Calculated properties

DFT (r2SCAN) run on tetragonal Co2Ni3 in I4/mmm, no. 139 finished: net magnetization = 1.16 μB per atom